Simulation summary

compound	space group	system	functional	theoretical band gap [eV]	expt.
Fe₂Ni₅ intermetallic	C2/m	(100) slab, 5.0 Å thick layer	PBEsol	0.0	-
niobium aluminum carbide Nb₃Al₂C	P4₁32	(001) slab, 3.5 Å thick layer	HISS	0.0	-
(11-20) Cd3 S2 Te1 surface	P3m1	8.5 Å thick layer	HISS+SOC	2.4	-
scandium carbide Sc₃C	R-3m	-	HISS	0.0	-
Ca2ScO3	-	(001) film, about 10 Å thick ({110} on the underlying cubic axes)	r²SCAN	0.0	-
BiSbTe2Se	-	sheet	HSE06@PBE	1.1	-
La₃Pt₂NiSn₃ intermetallic	P-62m	(10-10) slab, 6.6 Å thick layer	PBEsol+DMFT	0.0	-
(110) ordered Ba₀.₅Ca₀.₅Au surface	Fm-3m	10.7 Å thick layer	HSE06	0.0	-
nickel tin arsenide Ni₈SnAs₂	P-1	(001) slab, 12.0 Å thick layer	HSE12s	0.0	-
full-Heusler HfNi2Sn	Fm-3m	(110) surface, 4.4 Å film	r2SCAN+rVV10	0.0	bulk HfNi2Sn (Heusler, Fm-3m): band gap 0 eV (a metal, no gap)
tin germanide SnGe₅	Cmc2₁	(100) slab, H-terminated 12.3 Å slab	HSE06	1.4	-
FeIr₂Ni₈ intermetallic	C2/m	(110) slab, 6.8 Å thick layer	PBEsol	0.0	-